Sr2Ag4InAl3 (P-4m2)
functional: r²SCAN
plasma frequency: 5.20 eV
rms Fermi velocity: 7.28 ×10⁵ m/s
resistivity times mean free path: 13.9 ×10⁻¹⁶ Ω m²
lowest plasma frequency: 3.95 eV
highest plasma frequency: 5.72 eV
resistivity times mean free path along best axis: 11.2 ×10⁻¹⁶ Ω m²

monoclinic K₂TiBr₄Cl₂ (C2/m, monoclinic)
functional: r2SCAN+rVV10
electron density of states mass: 4.4 m_e
effective density of conduction states at 300 K: 2.3e+20 per cm³
distance to the next conduction band: 0.05 eV
hole mass: 1.3 m_e
hole density of states mass: 2.5 m_e
effective density of valence states at 300 K: 1e+20 per cm³

MgZr2F10 (C2/c)
functional: r²SCAN
formation energy: -3.96 eV/atom

monoclinic CsLaCuCl₅ (cesium lanthanum copper chloride) (C2/c, monoclinic)
functional: r2SCAN+rVV10
field gradient Vzz (Cs): 8.65 ×10²¹ V/m²
field gradient's asymmetry (Cs): 0.07
quadrupole coupling size (Cs): 0.717 MHz
highest NQR line (Cs): 0.154 MHz
field gradient Vzz (La): -5.55 ×10²¹ V/m²
field gradient's asymmetry (La): 0.50

monoclinic Ti₈Sn₂Te (titanium tin telluride) (C2/m, monoclinic)
functional: r²SCAN
states at the Fermi level: 0.53 per eV per atom

Na4Y3SbTe8 (R-3m)
functional: r2SCAN+rVV10
mean Bader basin volume (Na): 10.1 Å³
mean Bader basin volume (Y): 16.4 Å³
mean Bader basin volume (Sb): 24.5 Å³
mean Bader basin volume (Te): 48.0 Å³

monoclinic La₃AgO₆ (lanthanum silver oxide) (P2/m, monoclinic)
functional: r²SCAN
elastic constant (C11): 196 GPa
elastic constant (C12): 92.9 GPa
elastic constant (C13): 101 GPa
elastic constant (C22): 279 GPa
elastic constant (C23): 55.6 GPa
elastic constant (C33): 158 GPa

cubic Sr₂ZrNbO₆ (strontium zirconium niobium oxide) (Fm3̄m, cubic)
functional: r²SCAN
unscreened plasma energy of free electrons: 3.52 eV
lowest plasmon: 1.69 eV
width of clear window above plasmon: 3.17 eV
sunlight absorbed by an opaque piece: 57 %
daylight through a 10 nm film: 95 %
mean interband ε2 from 800 to 2500 nm: 0.09

MnPdCuGa (F-43m)
functional: r2SCAN with spin–orbit coupling
orbital moments (spins along a, Mn): 0.005 μB
orbital moments (spins along a, Pd): 0.010 μB
orbital moments (spins along a, Cu): 0.004 μB

Ba6Ge2NF (P21/c)
functional: r2SCAN+rVV10 shifted to the HSE06 gap
refractive index at long wavelengths: 3.65
electronic permittivity: 13.3
refractive index at 589 nm: 3.27
birefringence at long wavelengths: 0.079
birefringence at 589 nm: 0.242
onset of direct absorption at 1 per μm: 0.86 eV

tetragonal Sr₂CaAgN (strontium calcium silver nitride) (P4/mmm, tetragonal)
functional: r2SCAN+rVV10
unscreened plasma energy of free electrons: 3.36 eV
least unscreened plasma energy over polarisations: 3.24 eV
lowest plasmon: 6.07 eV
sunlight absorbed by an opaque piece: 55 %
daylight through a 10 nm film: 62 %
width of hyperbolic range: 0.00 eV

orthorhombic Li₅Pd₆Ge (lithium palladium germanide) (Cmmm, orthorhombic)
functional: r²SCAN
resistivity times mean free path along worst axis: 17.6 ×10⁻¹⁶ Ω m²